First-principles data

WC predicts that the (11$\bar{2}$0) RuNi surface [R$\bar{3}$m, #166] (t$_{film}$ = 9.1 Å) has a density of states within about 0.2 eV of the Fermi level of 1.778 states/eV per atom. DFT (PBEsol) predicts that the (10-10) surface of Ta2TiC3 [P-3m1] (5.4 Å film) has a density of states within about 0.2 eV of the Fermi level of 0.619 states/eV per atom.